First-principles data

compound  space group  system  method  remark  result  experimental value
LiMg14Zr  Amm2  -  r2SCAN  -  density of states within about 0.4 eV of the Fermi level 0.451 states/eV per atom  -
trigonal dipalladium silicide  P31m, no. 157  neutral palladium on the silicon site (site 2 of 2), supercell of 27 atoms  r2SCAN  -  density of states within about 0.4 eV of the Fermi level 0.377 states/eV per atom  -
Ru  Cmcm  -  PW91  -  density of states within about 0.4 eV of the Fermi level 0.859 states/eV per atom  -
GdNi5  P6/mmm  -  PBEsol  -  density of states within about 0.4 eV of the Fermi level 1.107 states/eV per atom; spin polarisation near the Fermi level -21.91 %; largest spin moment on one atom 6.754 μB  -
rock-salt TiN  Fm-3m  -  LDA  -  density of states within about 0.4 eV of the Fermi level 0.395 states/eV per atom; highest zone-centre vibration of the computed cell 584.5 cm⁻¹  -
monoclinic ZrTi2N3  P2/m, no. 10  -  PBE  -  density of states within about 0.4 eV of the Fermi level 0.406 states/eV per atom  -
hexagonal TiMoS4  P-6m2, no. 187  -  LDA  doubtful  density of states within about 0.4 eV of the Fermi level 0.229 states/eV per atom  -
cubic Ge7C  P-43m, no. 215  -  GFN1-xTB (tight binding)  -  density of states within about 0.4 eV of the Fermi level 0.125 states/eV per atom  -
tetragonal TaSTe  I-4m2, no. 119  neutral tantalum self-interstitial, supercell of 24 atoms  LDA  -  density of states within about 0.4 eV of the Fermi level 0.453 states/eV per atom  -
monoclinic Ge3Si5C5Sn3  Pm, no. 6  carbon-site boron (site 5 of 5), doped with 20% boron  r2SCAN  -  density of states within about 0.4 eV of the Fermi level 0.095 states/eV per atom  -
A15 Mo3Ge  -  germanium-site tin, sublattice concentration 1/8  LDA  -  density of states within about 0.4 eV of the Fermi level 0.522 states/eV per atom  -
tetragonal MgAg3  I4/mmm, no. 139  neutral silver vacancy (site 2 of 2), supercell of 32 atoms  LAK  -  density of states within about 0.4 eV of the Fermi level 0.263 states/eV per atom  -
FeAl2B6  C2/m  neutral B-on-Al antisite, 27-atom cell  PBE  -  density of states within about 0.4 eV of the Fermi level 0.252 states/eV per atom; spin polarisation near the Fermi level -22.42 %; net spin moment of the cell 6.26 μB; largest spin moment on one atom 1.979 μB  -
rhombohedral NiAg  R-3m, no. 166  -  PBE  doubtful  density of states within about 0.4 eV of the Fermi level 1.066 states/eV per atom; spin polarisation near the Fermi level -27.14 %  -
MoReS4  P-1  Se substituting for S (site 3 of 4), 1 in 16  LDA  doubtful: the cells may differ in a second way, such as a distortion that only some of them made, so their differences needn't come from the stated change  density of states within about 0.4 eV of the Fermi level 0.383 states/eV per atom  -
trigonal B3N2P  P3m1, no. 156  nitrogen-site oxygen (site 1 of 2), doped with 5.56% oxygen  GFN1-xTB (tight binding)  -  density of states within about 0.4 eV of the Fermi level 0.065 states/eV per atom  -
Si3C  Imm2  B substituting for Si (site 1 of 3), 1.85% B  PBEsol  -  density of states within about 0.4 eV of the Fermi level 0.140 states/eV per atom  -
monoclinic B2NAs  C2/m, no. 12  nitrogen-site carbon, doped with 25% carbon  vdW-DF-cx  -  density of states within about 0.4 eV of the Fermi level 0.161 states/eV per atom  -
Zr2AlN MAX phase  -  -  r2SCAN  -  density of states within about 0.4 eV of the Fermi level 0.368 states/eV per atom  -
tetragonal Ti4Nb3Al9  P4/mmm, no. 123  neutral niobium on the aluminum site (next to 8 Al and 4 Ti), supercell of 32 atoms  r2SCAN  -  density of states within about 0.4 eV of the Fermi level 0.566 states/eV per atom  -
cubic manganese disulphide  Fd-3m, no. 227  -  PBE  -  density of states within about 0.4 eV of the Fermi level 0.358 states/eV per atom; largest spin moment on one atom 2.710 μB  MnS2 (pyrite, Pa-3): ordered moment = 5 μB (for Mn)
hexagonal Ti3Se4  P6_3/m, no. 176  selenium-site phosphorus (4-fold site), sublattice concentration 1/16  BLYP  -  density of states within about 0.4 eV of the Fermi level 0.603 states/eV per atom  -
tetragonal HfCoNiSi2  I-4m2, no. 119  -  PBE  -  density of states within about 0.4 eV of the Fermi level 0.570 states/eV per atom; spin polarisation near the Fermi level 2.43 %; largest spin moment on one atom 0.525 μB  -
trigonal tantalum disilicide  P3_212, no. 153  silicon-site arsenic, sublattice concentration 1/18  PBE  -  density of states within about 0.4 eV of the Fermi level 0.299 states/eV per atom  -